Simulation summary

crystal & case & method & result \\
\hline
free pair of neutral phosphorus and scandium atoms & best candidate found for the electronic ground state & scalar-relativistic r2SCAN & E(next) − E(lowest) for the electron configurations found at R = 1.6 Å 0.01 eV; E(next) − E(lowest) for the electron configurations found at R = 1.8 Å 0.52 eV; E(next) − E(lowest) for the electron configurations found at R = 2 Å 0.71 eV \\
an isolated pair of neutral Sc and I atoms & lowest electronic state found & scalar-relativistic r2SCAN & E(next) − E(lowest) for the electron configurations found at R = 1.3 Å 0.12 eV; E(next) − E(lowest) for the electron configurations found at R = 1.4 Å 0.42 eV; E(next) − E(lowest) for the electron configurations found at R = 1.5 Å 0.55 eV; E(next) − E(lowest) for the electron configurations found at R = 1.6 Å 0.04 eV; E(next) − E(lowest) for the electron configurations found at R = 1.8 Å 0.19 eV; E(next) − E(lowest) for the electron configurations found at R = 2 Å 0.08 eV \\
an isolated pair of neutral F and Mg atoms & lowest electronic state found & scalar-relativistic r2SCAN & E(next) − E(lowest) for the electron configurations found at R = 0.1 Å 0.12 eV; E(next) − E(lowest) for the electron configurations found at R = 0.25 Å 0.42 eV; E(next) − E(lowest) for the electron configurations found at R = 0.3 Å 0.59 eV; E(next) − E(lowest) for the electron configurations found at R = 0.35 Å 0.41 eV; E(next) − E(lowest) for the electron configurations found at R = 0.4 Å 0.11 eV; E(next) − E(lowest) for the electron configurations found at R = 0.45 Å 0.21 eV \\
free pair of neutral hydrogen and zinc atoms & best candidate found for the electronic ground state & scalar-relativistic r2SCAN & E(next) − E(lowest) for the electron configurations found at R = 0.6 Å 0.97 eV \\